GeSi5 (Imm2), at p = 2 GPa / PET-OMat-S (machine-learned potential) / lowest optical phonon frequency at Γ (imaginary shown as negative): 119.3 cm⁻¹
SnS2, 2D form, under an in-plane biaxial strain of +3% / PET-MAD-S 1.6 (machine-learned potential) (remark: without LO-TO splitting) / highest-frequency Γ mode without LO–TO splitting: 348 cm⁻¹
C40 NbSi2 (P6422) / revPBE / calculated band gap: 0.00 eV [lab value: band gap = 0 eV (a metal, no gap)]
zinc blende WC / PBEsol / calculated band gap: 0.00 eV [lab value: WC (P-6m2): band gap = 0 eV (a metal, no gap)]
Rb2GeSe3 (C2/m), -1.5% biaxial strain in the (001) plane / PBE0@PBE / calculated band gap: 3.06 eV
VBa3P3 (P21/c) / PBE / ΔHf: -0.91 eV atom⁻¹
Zn2SSe (P3m1) / PET-OMat-S (machine-learned potential) / atomic volume: 21.9 Å³/atom
Sb4SeTe5, sheet, +0.5% biaxial strain in its plane / PET-MAD-S 1.6 (machine-learned potential) / strain energy Es: 0.356 meV/atom / mean in-plane 2D stress (positive = tensile): 0.364 N/m
NiCo (P63/mmc) / BLYP / net spin moment: 1.17 Bohr magnetons per atom [lab value: Co0.5Ni0.5 (alloy, fcc, Fm-3m): saturation moment per atom = 1.173 μB (298 K)]
In3Al4P3As4 (R3m) / LDA / reciprocal of the direction-averaged inverse hole effective mass: 0.186 m₀
AlB2P3 (P3m1) / LDA / density of states N(E) averaged over approximately EF ± 0.4 eV: 0.177 states/eV per atom
HgMoTa2 (Fm-3m), at p = 4 GPa / LDA / lowest optical phonon frequency at Γ (imaginary shown as negative): 122.7 cm⁻¹
Cu3NiPt2 (P-3m1), +2% isotropic strain within the (0001) plane / EAM (force field) / strain energy Es: 7.767 meV/atom / mean in-plane stress σ∥ (positive = tensile): 4.797 GPa
Zr2Hf2S3Se5, 2D form / PBEsol / calculated minimum direct energy gap: 0.507 eV
HfTiCN (P4/mmm), under uniaxial strain of +1.6% in the [001] direction / PBEsol / lowest optical phonon frequency at Γ (imaginary shown as negative): 220.5 cm⁻¹
Li2AgAl (Fm-3m) / vdW-DF2 / compression modulus: 39 GPa
ZrAl2BaO6 (I-42m) / PBE / ΔHf: -2.88 eV atom⁻¹
α-AlLiO2 (R-3m), -2.4% isotropic strain within the (0001) plane / PBE / calculated band gap: 6.72 eV
ScYN2 (P3m1) / PBE / electron band mass: 0.73 m₀
MnP-type FeP (Pnma), +4.5% isotropic strain within the (001) plane / r2SCAN (remark: doubtful) / density of states N(E) averaged over approximately EF ± 0.2 eV: 0.112 states/eV per atom
Hf2InY2N5 (R-3m) / PBE / atomic volume: 14.5 Å³/atom
NbLuS4 (I-4m2), at p = 3 GPa / LDA / calculated band gap: 0.00 eV
MgKP (P4/nmm) / PBE / ε(0): 11.7
Si3GeSn2 (P3m1) / PET-MAD-S 1.6 (machine-learned potential) / ΔHf: 0.12 eV atom⁻¹
w-BAs / GFN1-xTB (tight binding) / elastic stiffness constant C33: 406.5 GPa / elastic stiffness constant C44: 108.7 GPa
TiZrPb2O6 (P4mm), +2.4% isotropic strain within the (110) plane / AM05 (remark: doubtful) / electron band mass: 0.73 m₀
Nb3TaN4 (R-3m), at p = 4 GPa / revTPSS / density of states N(E) averaged over approximately EF ± 0.2 eV: 0.429 states/eV per atom
T′-phase CuPr2O4, +2.4% biaxial strain in (001), no Poisson relaxation / r2SCAN / density of states N(E) averaged over approximately EF ± 0.2 eV: 0.460 states/eV per atom / spin polarization P close to the Fermi level: 82.79 % / highest spin magnetic moment among all atomic sites: 1.723 μB [lab value: unstrained CuPr2O4 (I4/mmm): ordered moment = 0.4 μB (for Cu, neutron scattering)]
CoVSi (F-43m), under uniaxial strain of +2% in the [001] direction / PET-OMat-S+D3(BJ) (machine-learned potential) / lowest optical phonon frequency at Γ (imaginary shown as negative): 299.8 cm⁻¹
Ti2Yb2O7 (Fd-3m), +4.5% isotropic strain within the (001) plane / HSEsol (remark: 4f levels left out) / calculated minimum direct energy gap: 3.554 eV
MgSnO3 (R32) / PBEsol / Hill shear modulus: 79.75 GPa / Young's modulus (Voigt–Reuss–Hill average): 204.7 GPa / elastic stiffness constant C11: 273.4 GPa / elastic stiffness constant C12: 116.6 GPa / elastic stiffness constant C13: 94.48 GPa
Bi2TlAlO6 (P4/mmm) / CHGNet 0.3.0 (machine-learned potential) / atomic volume: 13.5 Å³/atom